{"formula": "tetragonal AlCu₂Hf₂SiAs₂", "sg": "P4̄m2, no. 115", "xc": "DFT-r2SCAN", "average DOS within approximately ±0.2 eV of the Fermi level [states/eV per atom]": 0.220, "isotropic shear modulus μ (Hill approximation) [GPa]": 73.00, "isotropic Young's modulus in the Voigt–Reuss–Hill (VRH) scheme [GPa]": 184.3, "C11 [GPa]": 236.1, "C12 [GPa]": 105.5, "C13 [GPa]": 87.14}